Computed values

At the r2SCAN level, La2Cd3In (Pmm2, No. 25) (treated as non-magnetic) shows a density of 7.25 g/cm³ and a states at Fermi level of 0.759 per eV per atom.

According to HSE06, W2O5Cl2 (C2/m, No. 12) has a theoretical least direct gap of 3.36 eV.

As measured, In2S3 (P-3m1) has a density of 4.75 g/cm³ (γ, layered, stabilised with As). As measured, In2S3 (I41/amd) has a cohesive energy of 3.45 eV per atom (heats of formation). According to r²SCAN+rVV10, γ-In2S3 (P-3m1) has a density of 4.78 g/cm³, an energy above competing phases of 35 meV/atom and a cohesive energy of 3.64 eV/atom.

As measured, Bi2O3 (α (bismite), P21/c) has a refractive index of 2.42 (at 589 nm). At the r²SCAN, of the electrons alone, at long wavelengths level, Bi2O3 (C2/m) shows a refractive index of 2.567 and a birefringence of 0.373.

According to HSE06, Bi2SnO5 (Cmc21, No. 36) has a theoretical band gap of 3.0 eV.

At the r2SCAN level, YPO4 (yttrium orthophosphate) (Cmcm, No. 63) shows a formation energy of -3.3 eV per atom.

According to Boltzmann equation in PET-MAD, on a structure that the potential relaxed and DFT didn't, ordered K1.5Na1.5P (P21/m, No. 11) (temperature: 300) has a mean lattice thermal conductivity at 300 K by the Boltzmann equation in a learned potential of 0.76 W/(m K), a lattice thermal conductivity in its best direction at 300 K by the Boltzmann equation in a learned potential of 0.85 W/(m K), a lattice thermal conductivity in its worst direction at 300 K by the Boltzmann equation in a learned potential of 0.67 W/(m K), a ratio of the best direction's lattice thermal conductivity to the worst's at 300 K by the Boltzmann equation in a learned potential of 1.27, a mean lattice thermal conductivity with one isotope of each element at 300 K by the Boltzmann equation in a learned potential of 0.76 W/(m K) and a mean width of the phonons, as a share of their frequency, at 300 K by the Boltzmann equation in a learned potential of 6.9 %.

According to HSE06+D3, ZrICl (R3m) has a formation energy of -1.4 eV per atom.

At the HSE06+D3 level, InTeCl (indium telluride chloride) (Pmn21, No. 31) shows a formation energy of -0.8 eV per atom.

According to r2SCAN, cubic disodium tungstate (temperature: 300) has a lattice thermal conductivity in its best direction at 300 K by the Boltzmann equation in r2SCAN of 2.43 W/(m K), a mean lattice thermal conductivity with one isotope of each element at 300 K by the Boltzmann equation in r2SCAN of 2.46 W/(m K), a share of the heat-carrying phonons' scattering that is by four-phonon collisions at 300 K by the Boltzmann equation in r2SCAN of 12 % and a free path beyond which half of the heat is carried at 300 K by the Boltzmann equation in r2SCAN of 10.6 nm.

At the r²SCAN, for the best-conducting or the mean polarisation level, Lu2Rh (I4/mmm) shows an energy of the lowest plasmon for the best-conducting or the mean polarisation of 13.43 eV.

According to evGW0 from r²SCAN, CdGeP2S6 (R3, No. 146) has a least direct gap by evGW0 of 3.46 eV.

According to r2SCAN, MgScTe2 (P-3m1) has a formation energy of -1.1 eV per atom.

According to r2SCAN, W2MoPt (P21/m, No. 11) has a density of 17.54 g/cm³, an energy above competing phases of 50 meV/atom, a cohesive energy of 6.94 eV/atom and a states at Fermi level of 0.53 per eV per atom.

According to r2SCAN, TaNbSn (I4mm, No. 107) has a density of 11.40 g/cm³, an energy above competing phases of 33 meV/atom, a cohesive energy of 5.95 eV/atom and a states at Fermi level of 0.39 per eV per atom.

At the r²SCAN, of the electrons alone, at long wavelengths level, CsBi2ClF6 (Imm2, No. 44) shows a birefringence of 0.165 and a refractive index of 1.750.

According to PBEsol, SbTe2 (P-3m1, No. 164) (wavelength: 250, thickness: 10) has a yellowness b* of 0.00, a chroma C* of 0.00, a share of sunlight that a flat surface absorbs of 14 %, a transmittance of daylight through a film 10 nm thick of 20 %, a width of the hyperbolic range of photon energy of 0.00 eV and a contrast of the reflectance between polarisations at 250 nm of 11 points.

According to r2SCAN, Os2CuBe7Si2 (R3m, No. 160) has a volume of 9 Å³ per atom.

According to r2SCAN, CsCoTi2O6 (P-31m, No. 162) has a volume of 16 Å³ per atom.

According to r2SCAN, Si17N21 (C2/m, No. 12) has a density of 3.01 g/cm³, an energy above competing phases of 68 meV/atom and a cohesive energy of 5.91 eV/atom.

According to r2SCAN, ZnIn2S4 (P3m1) has a formation energy of -0.8 eV per atom.

Measurements on AlN (P63mc) find a band gap of 6.1 eV. According to G0W0 from r²SCAN, wurtzite AlN (P63mc) has a least direct gap by G0W0 from r2SCAN of 6.36 eV and an excess of the least direct gap over the band gap by G0W0 from r2SCAN of 0.00 eV.

Experimentally, ScOs2 (P63/mmc) has a band gap of 0 eV (C14, a metal, no gap). According to r2SCAN, ScOs2 (P63/mmc, No. 194) has a theoretical band gap of 0.0 eV.

According to r2SCAN, Cs2Nb3TcO12 (R3m, No. 160) has a magnetic moment of 0.0 μB per atom.